DFT results

Formula & System & Theory & Remark & Result \\
\hline
pristine Mo(110) & reaction ZnEt2 → ZnEt* + Et* (ZnEt2 = diethylzinc) at a full inhibitor layer of butanethiol (bound by BuSH → C4H9S* + ½ H2; 5.9 per nm²), 1.54 nm² slab cell, gas phase at 10 Pa & transition-state theory on r2SCAN+rVV10 & not checked against measurements; from a constrained structure, not a true saddle; the inhibitors move aside, over an unknown barrier; the product can fall back, so it assumes a further step that takes 1 s; the top may be a constrained point on the way into the layer; with estimated vibrations & log10 of the net rate per site in s⁻¹ at 150 °C, for this reaction in the absence of competing ones -16.7; log10 of the net rate per site in s⁻¹ at 250 °C, for this reaction in the absence of competing ones -16.1; log10 of the net rate per site in s⁻¹ at 350 °C, for this reaction in the absence of competing ones -15.6 \\
pristine W(110) & reaction [C6H5O3P]H* + MoCl5 → [C6H5O3P]MoCl4* + HCl at a full inhibitor layer of phenylphosphonic acid (bound by PhPO3H2 → PC6H6O3* + ½ H2; 2.0 per nm²), 1.48 nm² slab cell, gas phase at 10 Pa & transition-state theory on optB88-vdW//r2SCAN+rVV10 & not checked against measurements; the adsorbed precursor is ionized, so this holds only at about one per cell; with estimated vibrations & log10 of the net rate per site in s⁻¹ at 250 °C, for this reaction in the absence of competing ones 4.1; log10 of the net rate per site in s⁻¹ at 400 °C, for this reaction in the absence of competing ones 4.1; log10 of the net rate per site in s⁻¹ at 550 °C, for this reaction in the absence of competing ones 4.0 \\
amorphous Si3N4 with 4.3 NH2 and 4.3 NH per nm², carrying the product of N-H* + MoCp2H2 → N-MoH2(C5H5)* + CpH & reaction MoH2(C5H5)* + H2 → MoH3* + CpH, 1.16 nm² slab cell, gas phase at 10 Pa & transition-state theory on ωB97M-V//r2SCAN+rVV10 & not checked against measurements; a lower path may exist; includes a rearrangement of the surface; its edge-sharing tetrahedra may be unusually reactive; one patch of a glass that a learned potential made; the product can fall back, so it assumes a further step that takes 1 s; the slab has a lower form; with estimated vibrations & log10 of the net rate per site in s⁻¹ at 150 °C, for this reaction in the absence of competing ones -20.5; log10 of the net rate per site in s⁻¹ at 250 °C, for this reaction in the absence of competing ones -18.6; log10 of the net rate per site in s⁻¹ at 350 °C, for this reaction in the absence of competing ones -14.9; log10 of the net rate per site in s⁻¹ at 450 °C, for this reaction in the absence of competing ones -12.0 \\
amorphous HfO2 with 6.7 OH per nm² & reaction O-H* + HfCp(NMe2)3 → O-Hf(C5H5)(NMe2)2* + HNMe2 (HfCp(NMe2)3 = (cyclopentadienyl)tris(dimethylamido)hafnium) at a full inhibitor layer of trimethoxy(phenyl)silane (bound by SiPh(OMe)3 + H* → SiC8H11O2* + CH4O; 2.5 per nm²), less one molecule per cell,, 1.19 nm² cell, gas at 10 Pa & transition-state theory on rev-vdW-DF2//r2SCAN+rVV10 & not checked against measurements; a surface atom is drawn up, over an unknown barrier; an unconfirmed saddle; one patch of a glass that a learned potential made; the reference layer relaxed to a lower form; the top may be a constrained point on the way into the layer; with estimated vibrations & log10 of the net rate per site in s⁻¹ at 150 °C, for this reaction in the absence of competing ones -11.0; log10 of the net rate per site in s⁻¹ at 250 °C, for this reaction in the absence of competing ones -9.8; log10 of the net rate per site in s⁻¹ at 350 °C, for this reaction in the absence of competing ones -8.9 \\